First-principles data

At the r²SCAN+rVV10 level, SbEt3 adsorbed on α-cristobalite SiO2(101) with 4.9 single silanols per nm² (0.61 intact molecules per nm²) shows a min. nonbonded d(Sb···H), Sb in adsorbate, H in surface of 2.57 Å.